DFT results

r2SCAN+rVV10 gives CoTe2 (space group P-3m1) a calculated density of 7.74 g/cm3, an energy above the lowest-energy combination of other phases of 21 meV atom⁻¹, a cohesive energy (E_coh) of 3.50 eV per atom and a DOS at EF of 0.45 per eV per atom. Experiment gives CoTe2 (marcasite, Pnnm) a density of 8 g/cm³ (from X-ray cell) and a cohesive energy of 3.1 eV per atom (atomization enthalpy at 298 K, emf cell).
r2SCAN meta-GGA gives gallium monoxide (space group Pnnm) a cell volume per atom of 14.8 Å³ per atom.
r2SCAN+U gives Fe1 O5 Sc1 Zn2 (space group Pmc21) a maximum on-site magnetic moment of 3.80 Bohr magnetons, a saturation magnetic polarisation Js of 0.00 T and a ferromagnetic stabilization energy relative to the lowest competing magnetic order of -135 meV per magnetic atom.
r2SCAN+rVV10 gives Cd5 Cs4 Pd1 S8 (space group C2) a calculated density of 4.68 g/cm3, an energy above the lowest-energy combination of other phases of 108 meV atom⁻¹ and a cohesive energy (E_coh) of 3.09 eV per atom.
r2SCAN+U gives O3 Ti1 Zr1 (space group Ibca) a net magnetization of 0.00 Bohr magnetons per atom.
r2SCAN+rVV10 predicts that Be4 S4 Sn1 (space group P3m1) has a net magnetization of 0.00 Bohr magnetons per atom.
r2SCAN meta-GGA gives Ba3 Ni2 O6 (space group I4/mmm) a calculated density of 6.32 g/cm3, an energy above the lowest-energy combination of other phases of 94 meV atom⁻¹, a cohesive energy (E_coh) of 5.00 eV per atom and a DOS at EF of 0.35 per eV per atom.
r2SCAN meta-GGA gives Al4 Si1 W2 (space group P2/m) a net magnetization of 0.00 Bohr magnetons per atom.